Simulation summary

Formula & Symmetry & Theory & Result \\
\hline
RhPtGe2 & Pmc21 & r2SCAN & average volume of rhodium atoms by Bader partitioning 16.4 Å3; average volume of platinum atoms by Bader partitioning 19.2 Å3; average volume of germanium atoms by Bader partitioning 13.7 Å3 \\
Hf3ZrV8 & P3m1 & r2SCAN & average volume of hafnium atoms by Bader partitioning 16.9 Å3; average volume of zirconium atoms by Bader partitioning 16.3 Å3; average volume of vanadium atoms by Bader partitioning 16.7 Å3 \\
Ag5Au5Sn2 & No. 12 & r2SCAN & average volume of silver atoms by Bader partitioning 16.6 Å3; average volume of gold atoms by Bader partitioning 20.2 Å3; average volume of tin atoms by Bader partitioning 18.2 Å3 \\
Ni7As & Fm-3m & r2SCAN & average volume of nickel atoms by Bader partitioning 10.5 Å3; average volume of arsenic atoms by Bader partitioning 13.6 Å3 \\
β-BaAlF5 & - & r2SCAN & average volume of barium atoms by Bader partitioning 23.5 Å3; average volume of aluminum atoms by Bader partitioning 3.0 Å3; average volume of fluorine atoms by Bader partitioning 13.7 Å3 \\
Pd3Cd & No. 139 & r2SCAN & average volume of palladium atoms by Bader partitioning 16.3 Å3; average volume of cadmium atoms by Bader partitioning 14.6 Å3 \\
CaPt5As2 & No. 71 & r2SCAN & average volume of calcium atoms by Bader partitioning 13.3 Å3; average volume of platinum atoms by Bader partitioning 19.5 Å3; average volume of arsenic atoms by Bader partitioning 15.0 Å3 \\
TiAs2 & C2/m & r2SCAN & average volume of titanium atoms by Bader partitioning 10.2 Å3; average volume of arsenic atoms by Bader partitioning 21.1 Å3 \\
CrFe2Ni9 & P4/mmm & r2SCAN & average volume of chromium atoms by Bader partitioning 9.8 Å3; average volume of iron atoms by Bader partitioning 10.1 Å3; average volume of nickel atoms by Bader partitioning 11.3 Å3 \\
K4FeP2S8 & No. 2 & r²SCAN+rVV10 & average volume of potassium atoms by Bader partitioning 21.5 Å3; average volume of iron atoms by Bader partitioning 14.5 Å3; average volume of phosphorus atoms by Bader partitioning 10.6 Å3; average volume of sulfur atoms by Bader partitioning 32.3 Å3 \\
Sc2PdGa & P4/mmm & r2SCAN & average volume of scandium atoms by Bader partitioning 11.4 Å3; average volume of palladium atoms by Bader partitioning 26.1 Å3; average volume of gallium atoms by Bader partitioning 24.3 Å3 \\
ZnAl14Si & No. 38 & r2SCAN & average volume of zinc atoms by Bader partitioning 16.5 Å3; average volume of aluminum atoms by Bader partitioning 15.2 Å3; average volume of silicon atoms by Bader partitioning 22.7 Å3 \\
Y2CoRhGa & No. 44 & r2SCAN & average volume of yttrium atoms by Bader partitioning 15.9 Å3; average volume of cobalt atoms by Bader partitioning 19.1 Å3; average volume of rhodium atoms by Bader partitioning 24.7 Å3; average volume of gallium atoms by Bader partitioning 20.8 Å3 \\
C12H24Ca2CoN6O24 & No. 2 & r²SCAN+U+rVV10 & average volume of calcium atoms by Bader partitioning 11.5 Å3; average volume of cobalt atoms by Bader partitioning 9.3 Å3; average volume of carbon atoms by Bader partitioning 7.1 Å3; average volume of oxygen atoms by Bader partitioning 16.5 Å3; average volume of nitrogen atoms by Bader partitioning 10.8 Å3; average volume of hydrogen atoms by Bader partitioning 2.5 Å3 \\
W2Cr & No. 63 & r2SCAN & average volume of tungsten atoms by Bader partitioning 16.3 Å3; average volume of chromium atoms by Bader partitioning 10.9 Å3 \\
Mn3Co3Ga2 & Pmmm & r2SCAN & average volume of manganese atoms by Bader partitioning 11.7 Å3; average volume of cobalt atoms by Bader partitioning 12.8 Å3; average volume of gallium atoms by Bader partitioning 14.3 Å3 \\
NiAg3Al6 & No. 58 & r2SCAN & average volume of nickel atoms by Bader partitioning 25.0 Å3; average volume of silver atoms by Bader partitioning 21.8 Å3; average volume of aluminum atoms by Bader partitioning 11.7 Å3 \\
Mn6Cr9O20 & No. 8 & r²SCAN+U & average volume of manganese atoms by Bader partitioning 11.2 Å3; average volume of chromium atoms by Bader partitioning 7.7 Å3; average volume of oxygen atoms by Bader partitioning 12.1 Å3 \\
BaRhPdAs2 & I-4m2 & r2SCAN & average volume of barium atoms by Bader partitioning 26.9 Å3; average volume of rhodium atoms by Bader partitioning 19.4 Å3; average volume of palladium atoms by Bader partitioning 18.9 Å3; average volume of arsenic atoms by Bader partitioning 23.0 Å3 \\
Ti4CuAu & P4/mmm & r2SCAN & average volume of titanium atoms by Bader partitioning 13.2 Å3; average volume of copper atoms by Bader partitioning 18.3 Å3; average volume of gold atoms by Bader partitioning 23.0 Å3 \\
Ca3Cu2V3O12 & I41/acd & r²SCAN+U & average volume of calcium atoms by Bader partitioning 11.5 Å3; average volume of copper atoms by Bader partitioning 9.6 Å3; average volume of vanadium atoms by Bader partitioning 7.4 Å3; average volume of oxygen atoms by Bader partitioning 13.7 Å3 \\
Sr2LaIn2Sb4 & No. 12 & r²SCAN+rVV10 & average volume of strontium atoms by Bader partitioning 22.0 Å3; average volume of lanthanum atoms by Bader partitioning 24.4 Å3; average volume of indium atoms by Bader partitioning 25.5 Å3; average volume of antimony atoms by Bader partitioning 43.5 Å3 \\
Mg3SnSe4 & I-42m & r²SCAN+rVV10 & average volume of magnesium atoms by Bader partitioning 6.9 Å3; average volume of tin atoms by Bader partitioning 30.1 Å3; average volume of selenium atoms by Bader partitioning 44.5 Å3 \\
Tl3NpS3 & No. 11 & r²SCAN+rVV10 & average volume of thallium atoms by Bader partitioning 33.7 Å3; average volume of neptunium atoms by Bader partitioning 20.4 Å3; average volume of sulfur atoms by Bader partitioning 27.2 Å3 \\